First-principles data

Within r2SCAN+SOC, a (10$\bar{1}$0)-oriented surface of Sr$_{6}$PtBi$_{2}$ (No. 189) (15.2 Å film) (remark: doubtful: it includes the strain energy of another functional's geometry) is found to have a surface energy σ of 0.43 J/m².

The (100) surface of CaGa2SiN4 (I-42m) (7.4 Å film) was studied in LDA (remark: doubtful: it includes the strain energy of another functional's geometry), where its surface energy σ equals 2.69 J/m².

Within GGA-PBEsol, the (110) surface of MgY2Au (P4/mmm) (7.8 Å film) is found to have a surface energy σ of 1.10 J/m².

Within HSE, the (100) surface of ZrSnS4 (P21) (6.2 Å film) is found to have a surface energy σ of 0.11 J/m².

A (11$\bar{2}$0)-oriented surface of Zr$_{3}$NbGa$_{2}$C$_{2}$ (No. 156) (6.5 Å film) was studied in r²SCAN, where its surface energy σ equals 2.07 J/m².

A (010)-oriented surface of FeNiB$_{2}$ (No. 11) (4.5 Å film) was studied in GGA-PBEsol, where its surface energy σ equals 3.23 J/m².

Within EAM (force field), the (110) surface of PtPd4 (I4/m) (8.7 Å film) is found to have a surface energy σ of 1.88 J/m².

A (100)-oriented surface of Ti$_{2}$Mo$_{3}$Si$_{4}$ (No. 14) (12.3 Å film) was studied in HSE (remark: doubtful: it includes the strain energy of another functional's geometry), where its surface energy σ equals 2.00 J/m².

Within SevenNet-0 (machine-learned potential), a (100)-oriented surface of Fe$_{3}$Al$_{2}$B$_{2}$ (No. 65) (5.8 Å film) is found to have a surface energy σ of 2.54 J/m².

A (10$\bar{1}$0)-oriented surface of CaZnSn (No. 186) (4.0 Å film) was studied in PET-OMAD-S (machine-learned potential), where its surface energy σ equals 0.96 J/m².

Within SCAN+rVV10, a (110)-oriented surface of Sc$_{4}$CoSb (No. 15) (12.8 Å film) (remark: doubtful: it includes the strain energy of another functional's geometry) is found to have a surface energy σ of 1.07 J/m².

Within r²SCAN, the (11-20) surface of Co3AgCu3 (R3m) (5.1 Å film) is found to have a surface energy σ of 1.75 J/m².

A (100)-oriented surface of ordered In$_{0.5}$Ga$_{0.5}$P$_{0.5}$Sb$_{0.5}$ (No. 25) (10.5 Å film) was studied in PET-OMAD-S (machine-learned potential), where its surface energy σ equals 0.44 J/m².

Within r2SCAN+SOC, a (110)-oriented surface of MoP (molybdenum phosphide) (No. 109) (4.5 Å film) is found to have a surface energy σ of 2.05 J/m².

Within r2SCAN+SOC, a (100)-oriented surface of SrZn$_{2}$Ge$_{2}$ (No. 129) (8.7 Å film) is found to have a surface energy σ of 0.80 J/m².

Within PET-MAD-S 1.6 (machine-learned potential), a (010)-oriented surface of BaCF (No. 12) (8.7 Å film) is found to have a surface energy σ of 0.57 J/m².

A (101)-oriented surface of YCu$_{4}$Al$_{2}$ (No. 139) (4.0 Å film) was studied in GGA-PBEsol, where its surface energy σ equals 1.69 J/m².

A (010)-oriented surface of ordered In$_{0.5}$Al$_{0.5}$Se (No. 9) (8.7 Å film) was studied in HSE (remark: doubtful: it includes the strain energy of another functional's geometry), where its surface energy σ equals 0.07 J/m².

Within r2SCAN+rVV10, the (001) surface of KNaZnO2 (C2/c) (8.9 Å film) is found to have a surface energy σ of 0.67 J/m².

Within vdW-DF3-opt1, a (110)-oriented surface of Ag$_{2}$In$_{3}$Bi (No. 42) (9.9 Å film) (remark: doubtful: it includes the strain energy of another functional's geometry) is found to have a surface energy σ of 0.65 J/m².

Within GGA-PBEsol, a (100)-oriented surface of AgCuIn$_{2}$Te$_{4}$ (No. 121) (6.3 Å film) is found to have a surface energy σ of 0.65 J/m².

A (100)-oriented surface of Nb$_{6}$Mo (No. 12) (15.3 Å film) was studied in HSE (remark: doubtful: it includes the strain energy of another functional's geometry), where its surface energy σ equals 2.46 J/m².

Within r²SCAN, a (110)-oriented surface of WMnFeAl (No. 216) (4.1 Å film) (remark: doubtful) is found to have a surface energy σ of 2.40 J/m².

Within r²SCAN, a (110)-oriented surface of TiTa$_{2}$C$_{2}$ (No. 15) (8.8 Å film) is found to have a surface energy σ of 3.47 J/m².